DFT results

## C14H18Br2At2N2 (P-1)
HSE06 results
CBM effective mass: 2.75 m0

## Cd2SeTe (P-4m2), +3% uniaxial strain along [100]
r2SCAN+SOC results
CBM effective mass: 0.08 m0

## C7H3F2N (P2_1/m), P = 4 GPa
HSE06+D3(BJ) results
remark: doubtful
CBM effective mass: 1.86 m0

## C7H6N4Se (P-1)
rVV10 results
remark: doubtful
CBM effective mass: 4.52 m0

## YSc2In2N5 (R3m), +0.5% [0001] uniaxial strain
PBEsol results
CBM effective mass: 0.35 m0

## Zr3Pt2NiSi3 (P3m1), fixed Ti3Pt2NiSi3 cell
WC results
CBM effective mass: 1.10 m0

## RbTe (P-62m), P = 2 GPa
PBEsol results
remark: doubtful: the gap is so narrow that the bands may be inverted
CBM effective mass: 0.17 m0

## CuGa2PS2 (I-4m2), +3% uniaxial strain along [001]
r2SCAN results
CBM effective mass: 0.17 m0

## CsKNa2Cd4P4 (I4mm)
PBEsol results
remark: doubtful: the gap is so narrow that the bands may be inverted
CBM effective mass: 0.06 m0

## Sr3Hf2S7 (I4/mmm), fixed Ba3Hf2S7 cell
HSE06 results
CBM effective mass: 0.27 m0

## LiAuSe (Cmcm)
BEEF-vdW results
remark: doubtful: it relaxed to a cell whose proportions differ from the given one's by over 8%
CBM effective mass: 0.33 m0

## LiCr2IO6 (R3)
r2SCAN results
CBM effective mass: 1.34 m0

## PbH3BrClF (Pnma), P = 2 GPa
SOGGA11 results
CBM effective mass: 2.17 m0

## HgB2C8N8 (P-3m1), P = 0.5 GPa
r2SCAN+rVV10 results
CBM effective mass: 1.30 m0

## C6H9TlF3NO (P21/c)
HSE06+D3(BJ) results
remark: doubtful
CBM effective mass: 7.69 m0

## NaBaCdSb (F-43m)
mBJ results
CBM effective mass: 0.22 m0

## C12H6S6 (C2/c)
vdW-DF3-opt1 results
CBM effective mass: 2.58 m0

## LiNbO3-type ZnGeO3 (R3c), at 4.5 GPa
HSE06 results
CBM effective mass: 0.27 m0

## Cs4HgP2 (R-3m)
vdW-DF-cx results
CBM effective mass: 0.33 m0

## C9H5N (P-1), at 4 GPa
LDA results
remark: doubtful
CBM effective mass: 2.07 m0

## Pb3ZrTiSnO9 (Cm), ε_biax = -1% in the (010) plane
AM05 results
CBM effective mass: 0.37 m0

## Ga3Al2P4As (R3m), +0.5% biaxial strain in the (0001) plane
TPSS results
CBM effective mass: 0.36 m0

## Be2SSe (I-42d)
PBEsol results
remark: doubtful
CBM effective mass: 0.35 m0

## C18H12N4 (P-1)
rVV10 results
remark: doubtful
CBM effective mass: 1.33 m0